With RPBE//rev-vdW-DF2, we obtain for the reaction Ru(EtCp)(dmpd)* → Ru(CH3C(CH)CHC(CH2)CH3)(EtCp)* + H* on Ru(10-15) precovered with 5.9 NH per nm² (1.69 nm² cell, dmpd: 2,4-dimethylpentadienyl) (remark: the layer rearranges into a higher form than its reference, and a lower one may exist; the search may have missed a lower arrangement of the layer; the reactant is unbound in this method, so this means little) an activation barrier from the adsorbed reactant of 0.19 eV. Calculations on CH3NH2* on Al/Cu-terminated η2-CuAl(001), Miller indices in the b < c < a setting with r²SCAN+rVV10//rev-vdW-DF2 (remark: the same calculation in rev-vdW-DF2 missed its lab check) yield an adsorption energy (negative if bound) of -1.47 eV and a formation energy (against CH4(g), NH3(g) and H2(g)) of -0.32 eV. With RPBE, we obtain for an isolated In adatom on Ni(111) (remark: the same calculation in r2SCAN+rVV10 missed its lab check on barriers) a hopping diffusion barrier in the easiest direction of 0.027 eV. With HSE06+D3(BJ)//r²SCAN+rVV10, we obtain for a 2-atom Al cluster on monolayer MoTe2 (lowest form found, unreacted with the surface) (remark: the same calculation in r2SCAN+rVV10 missed its lab check) a binding energy per atom against isolated adatoms (positive if bound) of 0.03 eV, an energy to detach one atom as an isolated adatom of 0.06 eV and a binding energy per atom against free atoms (positive if bound) of 1.86 eV. With PBEsol ΔSCF on r²SCAN+rVV10 geometries, we obtain for a Cl atom (bonded to Nb) of intact adsorbed NbCl5 on bare (110) face of NiAl (adsorption density 1.08 nm⁻²) (remark: not checked against measurements; a charge-transfer final state, so the main line may lie higher) a core-level Cl 2p3/2 binding-energy shift (relative to Cl bonded to Nb in gaseous NbCl5, a mean over 5 such atoms, after adding the adsorbate-free surface's work function) of -3.39 eV. With PBEsol on HSE06 geometries, we obtain for Ca_Ga-Ca_Ga in gallium nitride (GaN) (charge -1, spin 1/2, about Cs symmetry, nucleus: Ga with 4 N at 1.94 to 1.96 Å, 3.36 Å from the atom with the most spin) (remark: the isotropic part lacks core polarization) an isotropic ⁶⁹Ga hyperfine coupling a of -14.1 MHz and an axial ⁶⁹Ga hyperfine coupling b (A∥ = a + 2b) of 0.57 MHz. Calculations on the ligand transfer F* + AlF(CH3)2 → CH3* + AlF2(CH3), which hands CH3 to a top Si atom (originally bonded to 3 O and 1 F) on α-cristobalite SiO2(101) with 4.9 F atoms per nm² (1.63 nm² slab cell) with HSE06-D3(BJ)//r²SCAN+rVV10 (remark: not checked against measurements) yield an adsorption energy before reaction (negative if bound) of -0.58 eV, a reaction energy (from the separated reactants to the separated products) of -0.64 eV, a reaction energy (from the separated reactants to the adsorbed products, before desorption) of -1.26 eV and a desorption energy of the gaseous product of 0.62 eV. With DD-RSH-CAM, we obtain for Bi_S in wurtzite cadmium sulfide [P63mc, No. 186] (remark: a further charge may be stable; this method missed its lab check) a highest stable charge of 3 e and a lowest stable charge of -1 e. With r²SCAN+rVV10, we obtain for the Pt(111)/Pca2_1-Hf0.5Zr0.5O2(111)/Pt(111) junction in short circuit (6 cation planes thick, ordered alloy, fcc Pt strained to fit the film, abrupt single-domain model, polarization counted from cubic fluorite, with Nb in place of all the outermost cations and 1/2 O added for each outermost cation at its top interface, polarized toward the top interface) (remark: not checked against measurements; an electrode reconstructed; rough, as the potential in the film isn't linear; the film became distorted at an interface; an electrode reconstructed in the reference capacitor) a shift of the top interface's electron barrier from the stoichiometric interface's of -0.45 eV. Calculations on an O atom (bonded to 1 Ga and 2 Zn; 3.24 Å from the defect) at an O vacancy (charge +2; the missing O was bonded to 4 Zn; nearest metals Zn at 2.4 Å, Zn at 2.8 Å, Zn at 3.0 Å, Zn at 3.1 Å and Ga at 3.6 Å) in amorphous indium gallium zinc oxide with an atomic ratio of In:Ga:Zn = 1:3:6 with LAK on r²SCAN geometries (remark: such values missed their lab check; a learned potential made the glass; includes a lasting rearrangement of the glass) yield a quadrupole coupling C_Q of ¹⁷O of 2.40 MHz. Calculations on an extra O atom in amorphous Ni50Zr50 (mean over cells, without zero-point energy) with PBEsol on rescaled r²SCAN geometries (remark: not checked against measurements; for H in metallic glasses such barriers are mostly above the measured ones; a learned potential made the glass) yield an activation energy of permeation (per atom, from triplet O2 gas) of -3.43 eV. Calculations on a Zn atom (bonded to 4 O; 3.89 Å from the defect) at an O vacancy holding one H (charge +1; as H on metal; the missing O was bonded to 1 Ga and 3 Zn; nearest metals Zn at 1.7 Å, Zn at 2.0 Å, Ga at 2.1 Å, Zn at 2.9 Å and Ga at 3.4 Å) in amorphous gallium zinc oxide with an atomic Ga:Zn ratio of 1:1 with r2SCAN (remark: such values missed their lab check; a learned potential made the glass) yield a quadrupole coupling C_Q of ⁶⁷Zn of 23.9 MHz and a field-gradient asymmetry η of 0.45. With PBEsol on HSE06 geometries, we obtain for Te_Si-Se_Si in silicon (Si) (charge +1, spin 1/2, about C3v symmetry, nucleus: Si with 4 Si at 2.36 Å, 5.81 Å from the atom with the most spin, mean of 6 alike) (remark: probably depends on the cell's size; sensitive to the k-mesh) a net spin on the atom (in its Voronoi cell) of 0.006 electrons. Calculations on N_O in amorphous Ga-Zn oxide (Ga:Zn = 5:1) (Ga–O bond distances of 1.84, 1.88 and 1.90 Å at this oxygen site before the defect is introduced) with HSE06 (remark: a learned potential made the glass; not checked against measurements, and a related check on crystals missed; a single hole may be bound too weakly; one site in one model) yield an effective correlation energy U of 0.54 eV. Calculations on a shorted capacitor of wurtzite Al0.67Sc0.33N (0001) between Mo(110) electrodes (8 cation planes thick, ordered alloy with zigzag chains of the rarer cation, bcc Mo strained to fit the film, single domain, with Si in place of all the outermost cations at its top interface, polarized toward the top interface) with RPBE on r²SCAN+rVV10 geometries (remark: the same calculation in HSE06 missed its lab check) yield an electron barrier (interface that the polarization points away from) of 0.89 eV, an electron barrier (interface that the polarization points toward) of 1.83 eV, a hole barrier (interface that the polarization points away from) of 2.14 eV and a hole barrier (interface that the polarization points toward) of 1.21 eV. Calculations on gaseous SiF3(iPr-amd) (name: (N,N'-diisopropylacetamidinato)trifluorosilane) with G0W0@ωB97X-D3(BJ)//ωB97X-D3(BJ) yield a binding energy of occupied level 25 (counted from the highest, with levels of like energy grouped) of 19.5 eV.